At the r2SCAN+U level, CaCuF4 in I4/mcm (remark: without scattering by spins) shows an a-axis lattice thermal conductivity κ_lat at 300 K (r2SCAN+U, phonon BTE) of 4.60 W/m·K, a lattice contribution to the thermal conductivity along b at 300 K (Peierls–Boltzmann equation, r2SCAN with a Hubbard U correction) of 4.60 W/m·K, a κph ∥ c (300 K, BTE, r2SCAN with Hubbard U) of 4.98 W/m·K, a largest principal value of the r2SCAN+U BTE lattice thermal conductivity tensor at 300 K of 4.98 W/m·K and an average lattice thermal conductivity of the isotopically pure crystal at 300 K (BTE, r2SCAN+U) of 4.74 W/m·K.

According to r²SCAN, Pd3Te4 in C2/m, No. 12 has a principal plasma energy ratio ħω_p,mid/ħω_p,max of 0.74, a solar-weighted absorptance of a planar surface of 29 %, a T_vis (daylight, 10 nm thick film) of 30 %, a plasmonic FOM (−Re ε/Im ε) at 633 nm of 0.95, an optical reflectivity at a wavelength of 633 nm of 72 % and a difference in %R between polarizations (λ = 633 nm) of 13 points.

At the r²SCAN level, defect chalcopyrite Ga2Te4Zn in I-4, No. 82 shows a high-frequency relative permittivity of 8.93, a min. optical phonon freq. (Γ point) of 62 cm-1, a highest Γ-point phonon frequency including LO–TO splitting of 222 cm-1 and a mean infrared-active phonon frequency of 148 cm-1.

According to r2SCAN+U, layered LiCrO2 in R-3m has an E_form of -2.41 eV atom⁻¹.

According to r²SCAN, the (110) Al3Nb12Ta surface in Pmmm, No. 47 has a surface formation energy of 2.51 J/m^2.

At the PBEsol level, Ca2Er3Te6 in C2/m, No. 12 shows an electrical resistivity due to phonon scattering at 300 K along the least resistive direction of 31.05 uOhm cm, a ratio of the resistivity along the least conductive direction to that along the most conductive of 1.24, a phonon contribution to the electrical resistivity at 77 K (Ziman formula) of 6.70 uOhm cm, a phonon-limited (1/ρ)(dρ/dT) at T = 300 K of 0.347 % per K, an electron momentum relaxation time at 300 K (Drude model) of 18.8 fs and a plasma frequency (PBEsol) of 2.78 eV.

According to r2SCAN+rVV10, bcc Fe has a max. atomic moment of 2.80 μB, a spontaneous magnetization of 2.64 T, an absolute DOS spin polarization at EF of 65 % and an energy change from FM to the most stable non-FM ordering of 363 meV per magnetic atom. As measured, Fe (Im-3m) has an ordered moment of 2.18 μB (for Fe, spin moment, 3d plus 4s, neutron diffraction) and a saturation magnetisation of 2.187 T (bcc).

At the r2SCAN+rVV10 level, the (010) P2Se6Sn2 surface in P21/c, No. 14 shows a surface formation energy of 0.26 J/m^2.